DFT results

trigonal Nb2N [P-31m, #162], La diffusing by the vacancy mechanism, occupying the Nb lattice site, associated with a missing Nb atom by r2SCAN -> lanthanum Bader net charge in the minimum-energy state 1.09 e, local magnetic moment on La in the most stable configuration 0 μ_B, relaxation volume Ω_rel of the lowest-energy state 1.7 Å^3, minimum La-N distance in the ground state 2.68 Å, minimum La-Nb distance in the ground state 2.80 Å
cubic Rh [Fm-3m, #225], cleavage fracture on a (111) plane decorated with La_Rh substitutional defects, La coverage 4.0 atoms nm⁻² or 1 per 4 primitive 1×1 cells of the plane, no net cell charge, cut through a 2.19 Å interlayer gap, La embedded in the bulk before separation by r2SCAN (remark: r2SCAN probably overstates the clean faces' magnetism) -> q_Bader(La) 1.23 e, nearest La–Rh separation 2.687 Å, expansion perpendicular to the sheet 0.34 Å
cubic Mo [Im-3m, #229], cleavage fracture on a (100) plane decorated with La_Mo substitutional defects, La coverage 2.52 atoms nm⁻² or 1 per 4 primitive 1×1 cells of the plane, no net cell charge, cut through a 1.58 Å interlayer gap, La embedded in the bulk before separation by r2SCAN (remark: r2SCAN probably overstates the clean faces' magnetism) -> q_Bader(La) 0.47 e, nearest La–Mo separation 2.792 Å, expansion perpendicular to the sheet 0.14 Å
hexagonal TiB2 [P6/mmm, #191], La diffusing by the vacancy mechanism, occupying the Ti lattice site, associated with a missing Ti atom by r2SCAN -> lanthanum Bader net charge in the minimum-energy state 1.21 e, local magnetic moment on La in the most stable configuration 0 μ_B, relaxation volume Ω_rel of the lowest-energy state 15.7 Å^3, minimum La-B distance in the ground state 2.46 Å, minimum La-Ti distance in the ground state 2.97 Å
La at an W site in a-W2C, site average by r2SCAN (remark: a learned potential made the glass) -> net atomic charge of La from Bader analysis 1.22 e, Bader volume of La 17.7 Å^3, local magnetic moment of La 0 μ_B, separation of the lanthanum atom from its closest neighbor 2.51 Å